Simulation summary

1. Ir1 Lu1 Sn1 (10-10) (P-62m), 19.3 Å film: GGA-PBEsol work function 3.84 eV